amorphous Al2O3 with 7.2×10¹⁴ OH/cm², reaction [C2H5O]* + Mo(NtBu)2(NMe2)2 → NMe2* + [C2H5O]Mo(NtBu)2(NMe2) (Mo(NtBu)2(NMe2)2 = bis(tert-butylimido)bis(dimethylamido)molybdenum) at a full inhibitor layer of ethanol (bound by EtOH + OH* → C2H5O* + H2O; 5.4 per nm²), cell footprint 1.11 nm², gas pressure set to 10 Pa by transition-state theory on ωB97M-V//r2SCAN+rVV10 (remark: not checked against measurements; in the adsorbed product the ligand only bridges to the surface; one patch of a glass that a learned potential made; the slab has a lower form; with estimated vibrations) → log10 k in s⁻¹ for the product desorption step at 250 °C 12.9
model SiOCH: methylated a-SiO2, 2.8 Si-CH3 nm⁻², 1.4 OH nm⁻², reaction O-H* + SiH3(nBu) → O-SiH2(nBu)* + H2 (SiH3(nBu) = butylsilane), cell footprint 1.45 nm², gas pressure set to 10 Pa by transition-state theory on rev-vdW-DF2//r2SCAN+rVV10 (remark: not checked against measurements; one patch of a glass that a learned potential made; the slab may have a lower form) → log10 k in s⁻¹ for the product desorption step at 250 °C 12.9
β-Si3N4(0001) with 6.0 OH and 6.0 NH per nm², carrying the product of O-H* + MoO2(acac)2 → O-MoO2(acac)* + Hacac, reaction MoO2(acac)* + H2 → MoHO2* + Hacac, cell footprint 1.50 nm², gas pressure set to 10 Pa by transition-state theory on r2SCAN+rVV10 (remark: not checked against measurements; the slab has a lower form) → log10 k in s⁻¹ for the product desorption step at 250 °C 10.4, base-10 logarithm of the reactive sticking coefficient, 250 °C -15.8
a-Si2N2O surface with 1.7 NH2 nm⁻², 3.4 OH nm⁻² and 3.4 NH nm⁻², reaction N-H* + Ge2H6 → N-GeH3* + GeH4, cell footprint 1.18 nm², gas pressure set to 10 Pa by transition-state theory on HSE06-D3(BJ)//r2SCAN+rVV10 (remark: not checked against measurements; its edge-sharing tetrahedra may be unusually reactive; one patch of a glass that a learned potential made; the slab has a lower form; with estimated vibrations) → log10 k in s⁻¹ for the product desorption step at 250 °C 12.5
clean Ru(0001), reaction [C4H9S]* + HfI4 → I* + [C4H9S]HfI3 at a full inhibitor layer of butanethiol (bound by BuSH → C4H9S* + ½ H2; 5.7 per nm²), cell footprint 1.57 nm², gas pressure set to 10 Pa by transition-state theory on optB88-vdW//r2SCAN+rVV10 (remark: not checked against measurements; the separated products may be too high; with estimated vibrations) → log10 k in s⁻¹ for the product desorption step at 250 °C 12.2
bare C54-TiSi2(001) slab, reaction [C4H7O]* + Ru(tmm)(CO)3 → [C4H7O]Ru(tmm)(CO)2* + CO (Ru(tmm)(CO)3 = tricarbonyl(trimethylenemethane)ruthenium) at a full inhibitor layer of butanal (bound by butanal → C4H7O* + H*; 3.8 per nm²), less one molecule per cell,, cell footprint 1.57 nm², gas pressure set to 10 Pa by transition-state theory on r2SCAN+rVV10 (remark: not checked against measurements; a spectator ligand has slipped on or left its metal; the slab has a lower form; with estimated vibrations) → log10 k in s⁻¹ for the product desorption step at 250 °C 11.6, base-10 logarithm of the reactive sticking coefficient, 250 °C -16.4
Ge(100)-(2×1), with one H on each dimer atom, reaction Ge-H* + SiH4 → Ge-SiH3* + H2, 1.28 nm² cell, gas at 10 Pa by transition-state theory on HSE06-D3(BJ)//r2SCAN+rVV10 (remark: not checked against measurements; other bonds change too) → log10 k in s⁻¹ for the product desorption step at 250 °C 12.0
wurtzite CoO(0001) with 5.7 bridging OH per nm² (a model of cobalt's native oxide), reaction Ru(EtCp)2 → C14H17Ru* + H* (by C-H scission, and then H2O leaves to the gas; Ru(EtCp)2 = bis(ethylcyclopentadienyl)ruthenium) at a full inhibitor layer of acetic acid (bound by AcOH + OH* → C2H3O2* + H2O; 5.7 per nm²), less one molecule per cell,, 1.40 nm² cell, gas at 10 Pa by transition-state theory on r2SCAN+rVV10 (remark: not checked against measurements; with estimated vibrations) → log10 k in s⁻¹ for the product desorption step at 250 °C 5.4, base-10 logarithm of the reactive sticking coefficient, 250 °C -19.5
Cu native-oxide surrogate, Cu2O(100) with 5.6 bridging OH per square nanometer, reaction [C2H5O]* + HfCl4 → Cl* + [C2H5O]HfCl3 at a full inhibitor layer of ethanol (bound by EtOH + OH* → C2H5O* + H2O; 5.6 per nm²), cell footprint 1.43 nm², gas pressure set to 10 Pa by transition-state theory on HSE06-D3(BJ)//r2SCAN+rVV10 (remark: not checked against measurements; other bonds change too; the separated products may be too high; with estimated vibrations) → log10 k in s⁻¹ for the product desorption step at 250 °C 12.7
Cl-terminated Si0.5Ge0.5(100)-(2×1) (one Cl per dimer atom), reaction Cl* + SiH2Cl2 → H* + SiHCl3, cell footprint 1.22 nm², gas pressure set to 10 Pa by transition-state theory on HSE06-D3(BJ)//r2SCAN+rVV10 (remark: not checked against measurements; one random arrangement of the alloy) → log10 k in s⁻¹ for the product desorption step at 250 °C 13.0